Pt1 Ta1 Te5 (space group Cmcm) (r2SCAN-optimized geometry with lattice parameters a < b < c) was studied in DFT (PBEsol) (remark: without dispersion, so weakly bound layers or chains may lie too far apart), where its ρ₀λ product along a (constant mean free path approximation) equals 24.1 ×10⁻¹⁶ Ω m², its b-axis ρ₀λ figure of merit in the constant-mean-free-path approximation equals 404 ×10⁻¹⁶ Ω m², its resistivity–mean free path product for transport along c, constant-λ approximation equals 33.2 ×10⁻¹⁶ Ω m² and its resistivity-mean free path product ρλ in the constant-λ approximation (from the orientationally averaged conductivity) equals 40.5 ×10⁻¹⁶ Ω m². SiGe (F-43m) with Sn on 3.7% of the Ge sites (8.7×10²⁰ cm⁻³) (ordered alloy, periodic array of neutral dopants, at the undoped r2SCAN lattice, no spin-orbit coupling) was studied in DFT (r2SCAN) (remark: not checked against measurements), where its number of free carriers per dopant atom in the host bands equals 0.00. Within r2SCAN + T-matrix and Boltzmann transport, the F_O defect in alpha-Ga2O3 (space group R-3c) (q = +1, defect density 1×10²⁰ cm⁻³, without phonon-carrier scattering) (remark: this method missed its lab check on dopants that give free carriers; the defect's scattering is probably a little low) is found to have an average inverse phonon lifetime due to defects at 1.5 THz of 0.29 ns⁻¹, an average inverse phonon lifetime due to defects at 2 THz of 1.0 ns⁻¹, an average inverse phonon lifetime due to defects at 3 THz of 5.9 ns⁻¹, an average inverse phonon lifetime due to defects at 4 THz of 22 ns⁻¹, an average inverse phonon lifetime due to defects at 6 THz of 25 ns⁻¹ and an average inverse phonon lifetime due to defects at 8 THz of 46 ns⁻¹. the second intermediate in the aqueous cleavage of the Si-Si bond of Si(AsH2)(SiH3)(OH)-SiH3 (a cluster model of silicon with arsenic) by HF2⁻ (3 further explicit waters, etchant at 1 mol/L, associative path; at this point: with the bond broken and a new group on the center) was studied in ωB97M-V/SMD//B3LYP-D4, where its central Si atomic charge (IAO) equals 1.20 e, its net atomic charge of the leaving Si from IAO population analysis equals -0.20 e and its new-bond Si–F Wiberg index equals 0.58. An In atom (bonded to 5 O at 2.04 to 2.23 Å) in amorphous phase of In-Ga-Zn-O with 3:1:2 cation stoichiometry (defect-free quenched configuration #3) was studied in r2SCAN with semicore states (remark: such values missed their lab check, which had only other elements; a learned potential made the glass), where its QCC C_Q for In-115 equals 408 MHz. Within optB88-vdW//rev-vdW-DF2, CH3CH2CH3 adsorbed on Si-terminated C54-TiSi2(111) (remark: the same calculation in rev-vdW-DF2 missed its lab check on binding energies) is found to have a harmonic free energy of adsorption at 10 Pa and 200 °C of 0.69 eV, a harmonic free energy of adsorption at 10 Pa and 300 °C of 0.90 eV and a harmonic free energy of adsorption at 10 Pa and 400 °C of 1.11 eV. a slab model of the orthorhombic Pca21 HfO2 (101) surface (free-standing, 12 cation layers) (spontaneous polarization along c, (1×2) supercell, 1 O²⁻/73 Å² shifted from the − face to the + face) was studied in r2SCAN+rVV10 (remark: not checked against measurements), where its avg. bond length (cation layer no. 1 from the +P surface) equals 2.038 Å, its avg. bond length (cation layer no. 2 from the +P surface) equals 2.116 Å, its avg. bond length (cation layer no. 3 from the +P surface) equals 2.130 Å, its avg. bond length (cation layer no. 4 from the +P surface) equals 2.131 Å, its avg. bond length (cation layer no. 5 from the +P surface) equals 2.131 Å and its avg. bond length (cation layer no. 6 from the +P surface) equals 2.131 Å. Within DFT (PBEsol), polar orthorhombic (Pca21) ZrO2 with Ca on 3.12% of the cation sites and compensating vacancies on 1.56% of the O sites ((111) film at 0% biaxial strain, one quasi-random Zr31CaO63 cell, uniform polarization reversal through the tetragonal structure) (remark: the same calculation in r2SCAN+rVV10 missed its lab check; real films switch at far lower fields) is found to have a forward-switching intrinsic E_c, from the steepest gradient of the energy–polarization path of 7.9 MV/cm and a theoretical intrinsic coercivity from the steepest slope of the polarization-reversal path, backward of 6.2 MV/cm. Within r2SCAN+rVV10, a (110)-oriented rock-salt SrO/BaO superlattice (3:1 cation layers per repeat, no external stress) (remark: not checked against measurements) is found to have an energy relative to 0.75 rock-salt SrO + 0.25 rock-salt BaO of 52.6 meV per formula unit. the reaction Al(C2H5)3(g) + RuO4(g) → RuAl(s) + 3/2 C2H4(g) + 3/2 C2H6(g) + 2 O2(g) was studied in RPBE//rev-vdW-DF2 (remark: this method missed its lab check, putting depositions too far uphill), where its electronic energy change of the reaction, ΔE equals 2.11 eV, its reaction free energy at 200 °C with each gas at 1 bar equals 0.13 eV, its reaction free energy at 300 °C with each gas at 1 bar equals -0.26 eV and its reaction free energy at 400 °C with each gas at 1 bar equals -0.65 eV. Within DFT (r2SCAN), an O atom (bonded to 3 Ga; 3.18 Å from the defect) at interstitial H (charge +1; as a hydroxyl; nearest metals Ga at 2.4 Å, Zn at 2.5 Å, Ga at 3.1 Å, In at 3.2 Å and Zn at 3.7 Å) in amorphous phase of In-Ga-Zn-O with 3:2:1 cation stoichiometry (remark: such values missed their lab check; a learned potential made the glass) is found to have a nuclear quadrupole coupling constant C_Q of ¹⁷O of 4.25 MHz and a η_Q of 0.22. Within r2SCAN+rVV10, one He atom in a-C:H (36 at.% H, C96H54) (saddle-point configuration in one cell's bottleneck window, ringed by 21 C atoms, centered 1.48 Å from the nearest glass atom before guest insertion, minimum guest–host separation 1.77 Å (He–H)) (remark: the glass is a bond-switching model) is found to have a net atomic charge on He (Bader) of -0.03 e, a displacement of the most displaced atom of the amorphous host of 0.36 Å and a strain energy of the glass network of 0.12 eV. Within HSE06 on r2SCAN geometries, an O atom (bonded to 3 In and 1 Ga; 2.91 Å from the defect) at interstitial H (charge -1; as a hydroxyl; nearest metals Zn at 2.4 Å, Ga at 2.9 Å, In at 2.9 Å, In at 2.9 Å and In at 3.0 Å) in amorphous phase of In-Ga-Zn-O with 2:1:1 cation stoichiometry (remark: such values missed their lab check; a learned potential made the glass; it may ionize in a larger cell; metals trap two of the electrons, and in HSE06 such forms are almost never as stable as charge +1) is found to have a nuclear quadrupole coupling constant C_Q of ¹⁷O of 1.95 MHz. Within RPBE//rev-vdW-DF2, the reaction Ti(CH3CH(CH2)CH3)(N(CH3)2)2Cl* + H* → Ti(N(CH3)2)2Cl* + CH3CH(CH3)CH3* on Al-terminated γ-TiAl(110) is found to have an activation energy relative to the separately adsorbed reactants of 0.72 eV. Within r2SCAN ΔSCF on r2SCAN+rVV10 geometries, a surface O atom (bonded to 3 Al, and to Nb of the adsorbate; 0.1 Å below the adsorbate-free surface's top heavy atom; O-Al 1.81 to 1.99 Å, O-adsorbate Nb 2.23 Å) beside reacted NbCl5 (split into Cl4Nb (on Al and O) and Cl (on Al)) on Al2O3(0001) (α phase, clean surface) (surface coverage 0.73 nm⁻²) (remark: its lab check passed, but had no case like this; other products may be lower) is found to have a binding energy E_b of the oxygen 1s level with respect to the vacuum level of the surface without adsorbates (calibrated to one measured line) of 536.21 eV, an O 1s BE shift from the substrate signal of 0.88 eV, an initial-state O 1s chemical shift referenced to the substrate signal of 1.12 eV and a ΔBE_final(O 1s) vs. substrate peak of -0.24 eV. a self-supporting (001)-cut sheet of tetragonal anatase (I41/amd) TiO2 made up of 2 layers of cations (pristine surface) was studied in r2SCAN+rVV10 (remark: not checked against measurements; the k-mesh can miss a band edge), where its electron affinity from the bulk CBM, averaged over both surfaces equals 4.11 eV. Ni vacancy in NiSi (space group Pnma) was studied in PBEsol + dilute-defect thermodynamics with r2SCAN vibrations (remark: the same calculation in r2SCAN missed its lab check on diffusion in compounds), where its base-10 logarithm of the equilibrium number of defects per lattice site at 400 °C in the stoichiometric compound equals -8.9, its log10 of the equilibrium defect concentration per lattice site at 400 °C with 0.2 at.% excess Ni equals -14.2 and its log10 of the equilibrium defect concentration per lattice site at 400 °C with 0.2 at.% excess Si equals -2.8. Within CCSD(T)//PBE0-D3(BJ), the gas-phase reaction SiPh(OMe)3 + H2O → Si(OH)(OMe)3 + C6H6 (remark: not checked against measurements) is found to have an enthalpy change of the reaction at 298 K of -103.8 kJ/mol. An O atom (neighbours Ga at 1.85 Å (which has 5 O), Ga at 1.86 Å (4 O), Zn at 1.90 Å (4 O)) in amorphous In-Ga-Zn oxide (In:Ga:Zn = 1:2:1) (defect-free, quenched sample 4, 1 eV broadening, energy scale calibrated to ZnO's measured peak) was studied in r2SCAN with half a core hole (remark: such values missed their lab check; a learned potential made the glass), where its photon energy at which the O K-edge absorption cross section first reaches 0.25 Mb equals 532.81 eV, its center of gravity of the O K-edge absorption from 528 to 548 eV equals 539.55 eV, its energy of the 1st of 3 peaks in the oxygen K-edge X-ray absorption spectrum equals 535.8 eV, its E_peak (O K-edge XAS, 2nd of 3 peaks) equals 537.9 eV and its E_peak (O K-edge absorption, peak 3 of 3) equals 540.6 eV. Within DFT (LDA), Hf0.5Zr0.5O2 (polar orthorhombic Pca2₁) doped with Mg on 3.12% of the cation sublattice and charge-balanced by vacancies on 1.56% of O sites ((001)-oriented film at -1% biaxial strain, single Zr16Hf15MgO63 special quasirandom structure) (remark: not checked against measurements) is found to have an a lattice parameter of 5.136 Å, a b lattice parameter of 4.946 Å and a c lattice parameter of 5.061 Å. Co at the (10-13)[1-210] symmetric tilt boundary in hexagonal close-packed Ru (substitutional at Ru site, 1.5 solute atoms/nm²) was studied in PBEsol + Landauer transport (remark: the same calculation in r2SCAN missed its lab check on pure metals' clean boundaries; the functionals differ widely on the added resistance; what a magnetic solute adds depends strongly on the functional; the functionals differ on the solute's moment; may not be converged; its magnetic state is unsure), where its solute contribution to the specific grain boundary resistance equals 0.006 fΩ m², its AR equals 0.326 fΩ m², its mean electron reflectance equals 36.4 % and its Landauer conductance per unit area equals 1.115 ×10¹⁵ S/m². Within binary-encounter-Bethe (BEB) theory on Hartree-Fock orbitals with an ωB97M-V threshold, gaseous Nb(NH2)4 (name: tetraamidoniobium) (remark: not checked against measurements; Hartree-Fock's electronic state may differ from DFT's) is found to have a total electron-impact ionization cross section at 50 eV of 14.5 Å², a total electron-impact ionization cross section at 70 eV of 15.5 Å², a total electron-impact ionization cross section at 100 eV of 15.2 Å², a total electron-impact ionization cross section at 200 eV of 12.2 Å², a total electron-impact ionization cross section at 500 eV of 7.27 Å² and a total electron-impact ionization cross section at 1000 eV of 4.43 Å². the aqueous-phase reaction of HF plus H3O⁺ with the tin silicate model cluster Sn(OH)3–OSi(OH)3 that breaks the Sn–O bond (microsolvated by 3 additional H2O, c(preassociated etchant) = 1 mol/L, entering ligand first adds to the metal center) was studied in ωB97M-V/SMD//B3LYP-D4 (remark: this method missed its lab check; the change with temperature is unreliable; the metal has fewer neighbors than in many solids, so may react far more easily than its film; the metal may hold too few waters; ωB97M-V's barriers on metals are below measured ones; forms with a further bridge, which can be much lower, were left out), where its ΔG‡(80 °C, largest rise from reactants or any earlier minimum) equals 72.9 kJ/mol and its common logarithm of the transition-state theory (TST) rate per bond per second with 1 molar pre-associated etchant at 80 °C equals 2.1. Within LAK + Boltzmann transport, CsCl-type NiAl(110) with 7.5 O atoms per nm², deposited at random and annealed (mean of 2 samples, 93 Å² surface cell) (remark: the same calculation in r2SCAN missed its lab check on pure metals) is found to have a 1 − p, with p the Fuchs specularity parameter (0 for specular reflection) of 0.923, a surface-scattering contribution to the resistivity–thickness product per surface, thick-film limit, averaged over current directions of 12.85 μΩ cm nm, a (ρ_film − ρ_0)·t/2 for a thick film with two identical surfaces, j ∥ [001] of 8.67 μΩ cm nm and a (ρ_film − ρ_0)·t/2 for a thick film with two identical surfaces, j ∥ [1-10] of 17.04 μΩ cm nm.